First-principles data

PBEsol run on MgCdZn8O10 (P3m1), +1% uniaxial strain along [1-100] (remark: doubtful: the gap is so narrow that the bands may be inverted) finished: electron effective mass = 0.15 m0
PBE run on PbSnSeTe (P4/mmm), -3% biaxial strain in the (001) plane finished: average volume per atom = 30 Å³/atom
HSE06 run on ClCuF (F4̄3m, #216) finished: net magnetization = 0.3 μB/atom
rev-vdW-DF2 run on B₂NP (P6̄m2, #187) (remark: without LO-TO splitting) finished: highest phonon wavenumber at q = 0 (without LO–TO splitting) = 1340 cm^-1
PBE run on LaMn9Si4 (I4/mcm) finished: average volume per atom = 13 Å³/atom
LDA run on O₂SnZn (P4mm, #99) finished: calculated VBM–CBM gap = 1.4 eV
PBEsol run on BaCsI₃ (Pm3̄m, #221) (remark: doubtful) finished: hole effective mass m_h* harmonically averaged over directions = 1.622 m0
SevenNet-l3i5 (machine-learned potential) run on CrHfN₂ (P3̄m1, #164) finished: enthalpy of formation = -0.8 eV/atom